Task: estimate the r2SCAN+rVV10 result for K4CuO2I2 in Ibam.
Answer: largest atomic moment 0.59 μB, magnetisation 0.00 T and lead of parallel spins over the best other order -8 meV per magnetic atom

Q: What does r2SCAN meta-GGA give for KMgSb in P4/nmm?
A: The bulk modulus is 25 GPa.

Q: What does r2SCAN meta-GGA give for CaGeSiO5 in C2/c?
A: The density is 4.24 g/cm³, the energy above competing phases is -9 meV/atom and the cohesive energy is 5.85 eV/atom.

Q: What does r2SCAN meta-GGA give for MgFe2CrO6 in Ima2 (remark: the magnetic order is undecided)?
A: The largest atomic moment is 3.76 μB, the magnetisation is 0.00 T and the lead of parallel spins over the best other order is -199 meV per magnetic atom.

Task: estimate the r2SCAN+rVV10 result for SrGeTe3 in R-3.
Answer: calculated band gap 0.00 eV

Q: What does r2SCAN meta-GGA give for BeCN2 in Pna21?
A: The density is 3.32 g/cm³ and the cohesive energy is 5.72 eV/atom.

Task: estimate the r2SCAN meta-GGA result for BaMnO2 in Cmcm.
Answer: density 5.94 g/cm³, energy above competing phases 34 meV/atom, cohesive energy 5.13 eV/atom and states at Fermi level 0.04 per eV per atom

Q: What does HSE06 hybrid DFT give for potassium monofluorocarbonate in Cm?
A: The magnetic moment is 0.00 μB per atom.